Task: estimate the r2SCAN+rVV10 result for triclinic SeS₂ in P1.
Answer: bulk modulus K 10 GPa

Q: What does r²SCAN give for trigonal Al₂Zn₂MgBa in P-3m1?
A: The bulk modulus K is 50 GPa.

Q: What does r²SCAN give for orthorhombic AlAgO₂?
A: The bulk modulus K is 122 GPa.

Q: What does r2SCAN+rVV10 give for triclinic NbSe₂Br₂ in P-1?
A: The bulk modulus K is 27 GPa.

Task: estimate the r²SCAN result for hexagonal KZnCO₃F in P-6c2.
Answer: bulk modulus K 62 GPa

Q: What does r2SCAN+U give for triclinic CoTi₃Sn₂P₆O₂₄ in P1?
A: The bulk modulus K is 51 GPa.

Q: What does r2SCAN+rVV10 give for Y6Si2BiTe3 in C2/m?
A: The bulk modulus K is 65 GPa.

Q: What does r²SCAN give for V3PdAg in I4mm?
A: The bulk modulus K is 138 GPa.

Q: What does r²SCAN give for tetragonal In₃PtSc₄ in P4/mmm?
A: The bulk modulus K is 80 GPa.

Q: What does r²SCAN give for tetragonal Zn₃NiSc₄ in P4/mmm?
A: The bulk modulus K is 90 GPa.

Q: What does r²SCAN give for Mn4AuC2As in P-6m2?
A: The bulk modulus K is 165 GPa.

Task: estimate the r²SCAN result for hexagonal Au₃Ir₂Ti₃ in P-62m.
Answer: bulk modulus K 186 GPa

Q: What does r²SCAN give for tetragonal ordered Hf₀.₂Zr₀.₈N in I4/m?
A: The bulk modulus K is 267 GPa.

Task: estimate the r²SCAN result for monoclinic Ti₂CaTeO₈ in C2/m.
Answer: bulk modulus K 96 GPa

Task: estimate the r2SCAN+rVV10 result for C9H8MnO6 in P21.
Answer: bulk modulus K 20 GPa

Task: estimate the r2SCAN+rVV10 result for tetragonal Bi₄Au₃CaBa₂ in P-4m2.
Answer: bulk modulus K 53 GPa